DFT results

Within r2SCAN, Hf2TaNb3C4 in C2 is found to have a calculated bandgap energy of 0.00 eV.